DFT results

With ωB97M-V//ωB97X-D3(BJ), we obtain for gaseous P(OH) (name: hydroxophosphorus) a cation relaxation energy (E_relaxed − E_neutral geometry) of -0.23 eV and an energy of the relaxed anion relative to the anion at the neutral geometry of -0.12 eV.
Calculations on gaseous HfCl4(NHMe2) (name: tetrachloro(dimethylamine)hafnium) with ωB97M-V//ωB97X-D3(BJ) yield a change in cation energy upon optimization from the neutral structure to loosely bound fragments of -1.79 eV and an energy of the relaxed anion relative to the anion at the neutral geometry of -0.46 eV.
Calculations on gaseous GaClBr (name: bromochlorogallium) with ωB97M-V//ωB97X-D3(BJ) yield a cation relaxation energy (E_relaxed − E_neutral geometry) of -1.16 eV and an energy of the relaxed anion relative to the anion at the neutral geometry of -0.66 eV.
With ωB97M-V//ωB97X-D3(BJ), we obtain for gaseous ZrCpH (name: (cyclopentadienyl)hydridozirconium) a cation relaxation energy (E_relaxed − E_neutral geometry) of -0.18 eV.
Calculations on gaseous PCl2 (name: phosphorus dichloride) with ωB97M-V//ωB97X-D3(BJ) yield a cation relaxation energy (E_relaxed − E_neutral geometry) of -0.19 eV and an energy of the relaxed anion relative to the anion at the neutral geometry of -0.24 eV.
Calculations on gaseous ZnH(SH) (name: hydrido(sulfanyl)zinc) with ωB97M-V//ωB97X-D3(BJ) yield a cation relaxation energy (E_relaxed − E_neutral geometry) of -0.13 eV.
Calculations on gaseous BF2Br (name: bromodifluoroborane) with ωB97M-V//ωB97X-D3(BJ) yield a cation relaxation energy (E_relaxed − E_neutral geometry) of -0.31 eV.
Calculations on gaseous HfS (name: hafnium monosulfide) with ωB97M-V//ωB97X-D3(BJ) yield a cation relaxation energy (E_relaxed − E_neutral geometry) of -0.04 eV and an energy of the relaxed anion relative to the anion at the neutral geometry of -0.10 eV.
Calculations on gaseous Rh(EtCp)(C2H4)2 (name: (ethylcyclopentadienyl)bis(ethylene)rhodium) with ωB97M-V//ωB97X-D3(BJ) yield a cation relaxation energy (E_relaxed − E_neutral geometry) of -0.57 eV.
Calculations on gaseous PbS (name: lead monosulfide) with ωB97M-V//ωB97X-D3(BJ) yield a cation relaxation energy (E_relaxed − E_neutral geometry) of -0.28 eV and an energy of the relaxed anion relative to the anion at the neutral geometry of -0.12 eV.
With ωB97M-V//ωB97X-D3(BJ), we obtain for gaseous BMe3(PH3) (name: trimethyl(phosphine)boron) a cation relaxation energy (E_relaxed − E_neutral geometry) of -1.07 eV.
Calculations on gaseous SbF3 (name: antimony trifluoride) with ωB97M-V//ωB97X-D3(BJ) yield a cation relaxation energy (E_relaxed − E_neutral geometry) of -0.33 eV.
With ωB97M-V//ωB97X-D3(BJ), we obtain for gaseous MoO2(Me-amd) (name: (N,N'-dimethylacetamidinato)dioxomolybdenum) a cation relaxation energy (E_relaxed − E_neutral geometry) of -0.43 eV and an energy of the relaxed anion relative to the anion at the neutral geometry of -0.35 eV.
With ωB97M-V//ωB97X-D3(BJ), we obtain for gaseous StBu (name: tert-butanethiyl radical) a ΔE_relax (cation, neutral geometry → rearranged cation geometry) of -2.49 eV and an energy of the relaxed anion relative to the anion at the neutral geometry of -0.06 eV.
With ωB97M-V//ωB97X-D3(BJ), we obtain for gaseous TeO2Br2 (name: dibromodioxotellurium) a cation relaxation energy (E_relaxed − E_neutral geometry) of -0.63 eV and an energy of the relaxed anion relative to the anion at the neutral geometry of -1.19 eV.
With ωB97M-V//ωB97X-D3(BJ), we obtain for gaseous CrCl4 (name: chromium tetrachloride) a cation relaxation energy (E_relaxed − E_neutral geometry) of -0.20 eV and an energy of the relaxed anion relative to the anion at the neutral geometry of -0.74 eV.
With ωB97M-V//ωB97X-D3(BJ), we obtain for gaseous Ru(CO)5 (name: pentacarbonylruthenium) a cation relaxation energy (E_relaxed − E_neutral geometry) of -1.09 eV.
With ωB97M-V//ωB97X-D3(BJ), we obtain for gaseous Mg(OH) (name: hydroxomagnesium) a cation relaxation energy (E_relaxed − E_neutral geometry) of -0.08 eV and an energy of the relaxed anion relative to the anion at the neutral geometry of -0.07 eV.
Calculations on gaseous Se(SMe)2 (name: bis(methanethiolato)selenium) with ωB97M-V//ωB97X-D3(BJ) yield a cation relaxation energy (E_relaxed − E_neutral geometry) of -0.56 eV.
Calculations on gaseous HCOF (name: formyl fluoride) with ωB97M-V//ωB97X-D3(BJ) yield a cation relaxation energy (E_relaxed − E_neutral geometry) of -0.34 eV.
Calculations on gaseous Te(SiMe3)Cl (name: chloro(trimethylsilyl)tellurium) with ωB97M-V//ωB97X-D3(BJ) yield a cation relaxation energy (E_relaxed − E_neutral geometry) of -0.24 eV and an energy of the relaxed anion relative to the anion at the neutral geometry of -1.14 eV.
Calculations on gaseous RhCp(cod) (name: (1,5-cyclooctadiene)(cyclopentadienyl)rhodium) with ωB97M-V//ωB97X-D3(BJ) yield a cation relaxation energy (E_relaxed − E_neutral geometry) of -0.56 eV.
With ωB97M-V//ωB97X-D3(BJ), we obtain for gaseous TiCl4(PMe3) (name: tetrachloro(trimethylphosphine)titanium) a cation relaxation energy (E_relaxed − E_neutral geometry) of -0.92 eV and an energy of the relaxed anion relative to the anion at the neutral geometry of -0.50 eV.
Calculations on gaseous PdO (name: palladium monoxide) with ωB97M-V//ωB97X-D3(BJ) yield a cation relaxation energy (E_relaxed − E_neutral geometry) of -0.04 eV and an energy of the relaxed anion relative to the anion at the neutral geometry of 0.00 eV.
Calculations on gaseous RuOF3 (name: trifluorooxoruthenium) with ωB97M-V//ωB97X-D3(BJ) yield a cation relaxation energy (E_relaxed − E_neutral geometry) of -0.38 eV.
With ωB97M-V//ωB97X-D3(BJ), we obtain for gaseous MoOCl(OtBu) (name: (tert-butoxo)chlorooxomolybdenum) a cation relaxation energy (E_relaxed − E_neutral geometry) of -0.49 eV and an energy of the relaxed anion relative to the anion at the neutral geometry of -0.16 eV.
Calculations on gaseous SiF3(OtBu) (name: (tert-butoxy)trifluorosilane) with ωB97M-V//ωB97X-D3(BJ) yield a cation relaxation energy (E_relaxed − E_neutral geometry) of -0.96 eV.
With ωB97M-V//ωB97X-D3(BJ), we obtain for gaseous GaMe(NH2) (name: amido(methyl)gallium) a cation relaxation energy (E_relaxed − E_neutral geometry) of -1.26 eV and an energy of the relaxed anion relative to the anion at the neutral geometry of -0.39 eV.
With ωB97M-V//ωB97X-D3(BJ), we obtain for gaseous IrCp(PF3) (name: (cyclopentadienyl)(trifluorophosphine)iridium) (remark: a ground state's spin is unsure) a cation relaxation energy (E_relaxed − E_neutral geometry) of -0.40 eV and an energy of the relaxed anion relative to the anion at the neutral geometry of -0.40 eV.
With ωB97M-V//ωB97X-D3(BJ), we obtain for gaseous (SiMe2O)3 (name: hexamethylcyclotrisiloxane) a cation relaxation energy (E_relaxed − E_neutral geometry) of -0.49 eV.
With ωB97M-V//ωB97X-D3(BJ), we obtain for gaseous PtBr3 (name: platinum tribromide) a cation relaxation energy (E_relaxed − E_neutral geometry) of -0.26 eV and an energy of the relaxed anion relative to the anion at the neutral geometry of -0.14 eV.
With ωB97M-V//ωB97X-D3(BJ), we obtain for gaseous Bi(OH) (name: hydroxobismuth) a cation relaxation energy (E_relaxed − E_neutral geometry) of -0.10 eV and an energy of the relaxed anion relative to the anion at the neutral geometry of -0.08 eV.